Simulation summary

Task: estimate the r2SCAN meta-GGA result for LiMo2N3 (P63/mcm).
Answer: magnetic moment 0.2 μB/atom

Q: What does r2SCAN meta-GGA give for Na₂GeS₃ (Aea2, #41)?
A: The magnetic moment is 0.0 μB/atom.

Task: estimate the r2SCAN+U result for SrLaNbVO₆ (Pc, #7).
Answer: magnetic moment 0.0 μB/atom

Task: estimate the r2SCAN meta-GGA result for MgZn₂Sb₃ (P2₁/c, #14).
Answer: magnetic moment 0.0 μB/atom

Q: What does r2SCAN meta-GGA give for SrCaVMoO6 (C2/c)?
A: The magnetic moment is 0.0 μB/atom.

Q: What does r2SCAN meta-GGA give for Rb3Y2ScSe6 (C2/m)?
A: The magnetic moment is 0.0 μB/atom.

Q: What does r2SCAN+rVV10 give for Sr₂GaGeO₆ (Fm3̄m, #225) (remark: the magnetic order is undecided)?
A: The magnetic moment is 0.1 μB/atom.

Q: What does r2SCAN+rVV10 give for Na2AgBi (Cmcm)?
A: The magnetic moment is 0.0 μB/atom.

Q: What does r2SCAN+U give for Co₂(TeO₃)F₂ (Pnma, #62)?
A: The magnetic moment is 0.0 μB/atom.

Q: What does r2SCAN meta-GGA give for Sr₃Pb₂Ti₆SnO₁₈ (P3m1, #156)?
A: The magnetic moment is 0.0 μB/atom.

Task: estimate the r2SCAN+rVV10 result for In₇AlSb₈ (F4̄3m, #216).
Answer: magnetic moment 0.0 μB/atom

Q: What does r2SCAN meta-GGA give for Ir₂Sb₅As (C2/m, #12)?
A: The magnetic moment is 0.0 μB/atom.

Task: estimate the r2SCAN+rVV10 result for HfTe (P4/nmm, #129).
Answer: magnetic moment 0.0 μB/atom

Q: What does r2SCAN+D4 give for cubic lithium iodide?
A: The magnetic moment is 0.0 μB/atom.

Q: What does r2SCAN meta-GGA give for ZrBeB (P6̄m2, #187)?
A: The magnetic moment is 0.0 μB/atom.

Task: estimate the r2SCAN meta-GGA result for NiVO₂ (P2₁/m, #11).
Answer: magnetic moment 0.2 μB/atom

Task: estimate the r2SCAN+rVV10 result for YTe2 (Immm).
Answer: magnetic moment 0.0 μB/atom

Task: estimate the r2SCAN meta-GGA result for DySc₂Ta₃N₆ (P6₃/mcm, #193) (remark: 4f moments left out).
Answer: magnetic moment 0.0 μB/atom

Task: estimate the DFT (PBEsol) result for Li₄PdPt (P6/mmm, #191).
Answer: magnetic moment 0.0 μB/atom

Q: What does r2SCAN+rVV10 give for MgAl₂Te₄ (I4̄2m, #121)?
A: The magnetic moment is 0.0 μB/atom.

Q: What does r2SCAN meta-GGA give for K6SrBi (P4/nmm) (remark: the magnetic order is undecided)?
A: The magnetic moment is 0.0 μB/atom.

Q: What does r2SCAN meta-GGA give for ScGaAl₂ (P4/mmm, #123)?
A: The magnetic moment is 0.0 μB/atom.

Task: estimate the r2SCAN meta-GGA result for Y₃Ta₃NiOsIr₄Sb₆ (Pmm2, #25).
Answer: magnetic moment 0.0 μB/atom

Task: estimate the r2SCAN meta-GGA result for cesium stannate (C2/m, #12).
Answer: magnetic moment 0.0 μB/atom

Q: What does r2SCAN+rVV10 give for Hf₂Co₂SnTe (P4̄m2, #115)?
A: The magnetic moment is 0.0 μB/atom.

Task: estimate the DFT (PBEsol) result for YTh₃C₄ (Cmmm, #65).
Answer: magnetic moment 0.0 μB/atom

Task: estimate the r2SCAN+rVV10 result for TiO(SeO3) (P212121).
Answer: magnetic moment 0.0 μB/atom

Task: estimate the r2SCAN meta-GGA result for Ni2CuAl (I4/mmm).
Answer: magnetic moment 0.0 μB/atom

Task: estimate the r2SCANh result for BaCu₁₄O₈ (P3₁21, #152).
Answer: magnetic moment 0.0 μB/atom

Task: estimate the r2SCAN meta-GGA result for LuTa₇O₁₉ (P6̄c2, #188).
Answer: magnetic moment 0.0 μB/atom

Task: estimate the r2SCAN meta-GGA result for vanadium aluminium carbide MAX phase.
Answer: magnetic moment 0.0 μB/atom

Task: estimate the r2SCAN+rVV10 result for NaAsN₂ (I4̄2d, #122).
Answer: magnetic moment 0.0 μB/atom